Simulation summary

formula  space group  system  method  remark  result
K2AuCoO4  Amm2  (010) surface, 11.1 Å film  DFT (r2SCAN)  -  largest spin moment on one atom 1.631 μB
In3GaTe4  Cmmm  neutral In-site vacancy (V_In) (site 1 of 2), 32-atom cell, μi = μi(pure element)  DFT-PBEsol  -  defect formation energy 0.41 eV
Cu2Zn3(100) surface  Fdd2  8.7-Å-thick slab  BEEF-vdW  -  density of states within about 0.2 eV of the Fermi level 0.313 states/eV per atom
BaMgAu(101) surface  P4/nmm  4.0-Å-thick slab  hybrid DFT (HSE06)  -  calculated band gap 0.00 eV
Zn8S3Se4Te  P3m1  substitutional Ga impurity at the Zn site (Ga_Zn) (site 2 of 8), on 1 of 24 sublattice sites  DFT (r2SCAN)  -  substitution energy 1.75 eV
Ag2CdSiS4  Pmn21  As substituting for Cd, 1 in 4  r2SCAN+D3(BJ)  doubtful: it includes the strain energy of another functional's geometry  substitution energy 2.82 eV
Cr5Co  Cmmm  -  DFT-PBEsol  doubtful  volume 11.1 Å³/atom
MgMnBi2S4Br2  C2/m  -  DFT (r2SCAN)  not the ground state  energy of formation -1.02 eV/atom
Mn2GeBr6  C2/m  -  rVV10  -  shear modulus (Hill average) 10.33 GPa; Young's modulus (Hill average) 26.89 GPa; largest spin moment on one atom 4.516 μB; Poisson's ratio (Hill average) 0.302
BeGeSb2  I-42d  -  PET-OMat-S (machine-learned potential)  -  volume 26.1 Å³/atom
CsNaMgO2  C2/c  -  r2SCAN+rVV10  doubtful  hole mass (harmonic mean over directions) 3.532 m_e
Ti3Ir2Ge3  P-62m  -  DFT (r2SCAN)  -  volume 15.8 Å³/atom
KCO2H(100) surface  Cmcm  5.8-Å-thick slab  HISS  doubtful: it includes the strain energy of another functional's geometry  surface energy 0.26 J/m2
Ta2WMoS8  P3m1  neutral S on the W site (S_W), 48-atom host supercell  r2SCAN+SOC  -  density of states within about 0.4 eV of the Fermi level 0.386 states/eV per atom
Ca4Ni  R-3m  substitutional Cu impurity at the Ni site (Cu_Ni), on 1 of 7 sublattice sites  DFT (r2SCAN)  -  density of states within about 0.4 eV of the Fermi level 0.708 states/eV per atom
Zr2Zn3(110) surface  Fdd2  7.7-Å-thick slab  hybrid DFT (HSE06)  -  density of states within about 0.2 eV of the Fermi level 0.659 states/eV per atom
TiCo3Al2  Cmmm  neutral Ti-site vacancy (V_Ti), 36-atom cell, μi = μi(pure element)  SevenNet-l3i5 (machine-learned potential)  -  defect formation energy 3.00 eV
MgCoO3  R-3  -  WC  -  net moment 0.20 μB/atom
CsCl-type RuAl  -  substitutional Sn impurity at the Ru site (Sn_Ru), on 1 of 16 sublattice sites  PET-MAD-S 1.6 (machine-learned potential)  -  substitution energy 1.32 eV
NaLiBe2P2  P-3m1  (11-20) surface, 5.5 Å film  DFT-PBEsol  -  surface energy 0.96 J/m2
BeZn2SeTe2  P3m1  -  PET-OMAD-S (machine-learned potential)  -  lowest optical phonon at the zone centre (negative if imaginary) 40.52 cm⁻¹
HfMn4Al  F-43m  -  DFT-PBEsol  -  lattice constant a 6.713 Å
Mg4Rh3Cu(100) surface  I4/mmm  10.9-Å-thick slab  HISS  -  work function 4.08 eV
Co3PtPd2(100) surface  C2/m  21.9-Å-thick slab  hybrid DFT (HSE06)  -  density of states within about 0.2 eV of the Fermi level 0.314 states/eV per atom; spin polarisation near the Fermi level -23.06 %; largest spin moment on one atom 2.396 μB